{"formula": "RuPdSb6", "sg": "#12", "xc": "r2SCAN+rVV10", "NN Ru–Sb separation [Å]": 2.60, "NN Pd–Sb separation [Å]": 2.66}
{"formula": "Pt12AuSb3", "sg": "#123", "xc": "DFT-r2SCAN", "NN Pt–Sb separation [Å]": 2.71, "nearest-neighbour spacing d(Pt–Pt) [Å]": 2.81, "NN Pt–Au separation [Å]": 2.85}
{"formula": "CsNO3", "sg": "#144", "xc": "DFT-r2SCAN", "NN N–O separation [Å]": 1.24, "NN Cs–O separation [Å]": 3.13}
{"formula": "ordered Ti3Ga0.75Al0.25", "sg": "#123", "xc": "DFT-r2SCAN", "NN Ti–Ga separation [Å]": 2.83, "nearest-neighbour spacing d(Ti–Ti) [Å]": 2.83, "NN Ti–Al separation [Å]": 2.85}
{"formula": "CrTcF6", "sg": "#12", "xc": "r2SCAN+U", "NN Cr–F separation [Å]": 1.92, "NN Tc–F separation [Å]": 1.99}
{"formula": "Li2EuGeO4", "sg": "I-42m", "xc": "DFT-r2SCAN", "NN Ge–O separation [Å]": 1.77, "NN Li–O separation [Å]": 2.01, "NN Eu–O separation [Å]": 2.49}
{"formula": "NdPtIn", "sg": "#189", "xc": "DFT-r2SCAN", "NN Pt–In separation [Å]": 2.80, "NN Nd–Pt separation [Å]": 3.08}
{"formula": "Sr2PtRuO6", "sg": "#12", "xc": "DFT-r2SCAN", "NN Ru–O separation [Å]": 1.99, "NN Pt–O separation [Å]": 2.05, "NN Sr–O separation [Å]": 2.42}
{"formula": "Ni5Pd3", "sg": "P4/mmm", "xc": "DFT-r2SCAN", "nearest-neighbour spacing d(Ni–Ni) [Å]": 2.43, "NN Ni–Pd separation [Å]": 2.60, "nearest-neighbour spacing d(Pd–Pd) [Å]": 2.63}
{"formula": "La2Ru2Al2C", "sg": "#12", "xc": "DFT-r2SCAN", "NN Ru–C separation [Å]": 1.88, "NN Ru–Al separation [Å]": 2.49, "NN La–C separation [Å]": 2.82}
{"formula": "La2ScP3", "sg": "#164", "xc": "DFT-r2SCAN", "NN Sc–P separation [Å]": 2.78, "NN La–P separation [Å]": 2.98}
{"formula": "Cd2Si2As3P", "sg": "C2", "xc": "DFT-r2SCAN", "NN Si–P separation [Å]": 2.27, "NN Si–As separation [Å]": 2.36, "NN Cd–P separation [Å]": 2.57}
{"formula": "K3Ba2OsO6", "sg": "#12", "xc": "DFT-r2SCAN", "NN Os–O separation [Å]": 2.02, "NN K–O separation [Å]": 2.62, "NN Ba–O separation [Å]": 2.64}
{"formula": "LiPbAs", "sg": "#166", "xc": "r2SCAN+rVV10", "NN Li–As separation [Å]": 2.63, "NN Pb–As separation [Å]": 2.87}
{"formula": "V3CrMn", "sg": "#63", "xc": "DFT-r2SCAN", "NN V–Cr separation [Å]": 2.51, "NN V–Mn separation [Å]": 2.52}
{"formula": "Na6HgF12", "sg": "#148", "xc": "DFT-r2SCAN", "NN Hg–F separation [Å]": 2.08, "NN Na–F separation [Å]": 2.24}
{"formula": "C16H16Cl4N2O6U", "sg": "#2", "xc": "r2SCAN+rVV10", "NN H–Cl separation [Å]": 2.45}
{"formula": "La2Pd2In", "sg": "Immm", "xc": "DFT-r2SCAN", "nearest-neighbour spacing d(Pd–Pd) [Å]": 2.75, "NN Pd–In separation [Å]": 2.87, "NN La–Pd separation [Å]": 3.04}
{"formula": "Ba6RhZn2", "sg": "#14", "xc": "DFT-r2SCAN", "NN Ba–Rh separation [Å]": 2.99, "NN Ba–Zn separation [Å]": 3.43}
{"formula": "Sr2Ir4SbAs3", "sg": "P-4m2", "xc": "DFT-r2SCAN", "NN Ir–As separation [Å]": 2.46, "NN Ir–Sb separation [Å]": 2.56, "NN Sr–As separation [Å]": 3.29}
{"formula": "Y3Ir2PtIn3", "sg": "#189", "xc": "DFT-r2SCAN", "NN Pt–In separation [Å]": 2.77, "NN Ir–In separation [Å]": 2.82, "NN Y–Ir separation [Å]": 3.01}
{"formula": "BaCa2Ga", "sg": "#123", "xc": "DFT-r2SCAN", "NN Ca–Ga separation [Å]": 3.19, "nearest-neighbour spacing d(Ba–Ba) [Å]": 3.79}
{"formula": "La3PS2", "sg": "#164", "xc": "r2SCAN+rVV10", "NN La–S separation [Å]": 2.94, "NN La–P separation [Å]": 2.95}
{"formula": "CaCrAmO4", "sg": "#2", "xc": "r2SCAN+U", "NN Cr–O separation [Å]": 1.93, "NN Am–O separation [Å]": 2.27, "NN Ca–O separation [Å]": 2.31}
{"formula": "TiZn13", "sg": "C2/m", "xc": "DFT-r2SCAN", "nearest-neighbour spacing d(Zn–Zn) [Å]": 2.56, "NN Ti–Zn separation [Å]": 2.65}
{"formula": "BaLaMnS4", "sg": "#63", "xc": "DFT-r2SCAN", "NN Mn–S separation [Å]": 2.34, "NN La–S separation [Å]": 2.87, "NN Ba–S separation [Å]": 3.00}
{"formula": "Cu4Zr7S16", "sg": "#160", "xc": "DFT-r2SCAN", "NN Cu–S separation [Å]": 2.27, "NN Zr–S separation [Å]": 2.50}
{"formula": "La4Ag3In", "sg": "#166", "xc": "DFT-r2SCAN", "NN La–Ag separation [Å]": 3.22, "NN La–In separation [Å]": 3.38}
{"formula": "La2CoSb4", "sg": "#115", "xc": "r2SCAN+rVV10", "NN Co–Sb separation [Å]": 2.53, "nearest-neighbour spacing d(Sb–Sb) [Å]": 3.13, "NN La–Co separation [Å]": 3.22}
{"formula": "Ti5MnIr6", "sg": "#71", "xc": "DFT-r2SCAN", "NN Ti–Ir separation [Å]": 2.60, "NN Mn–Ir separation [Å]": 2.76}
{"formula": "PbHfF6", "sg": "Cmme", "xc": "DFT-r2SCAN", "NN Hf–F separation [Å]": 2.03, "NN Pb–F separation [Å]": 2.45}
{"formula": "NiPt3", "sg": "Pnma", "xc": "DFT-r2SCAN", "NN Ni–Pt separation [Å]": 2.62, "nearest-neighbour spacing d(Pt–Pt) [Å]": 2.70}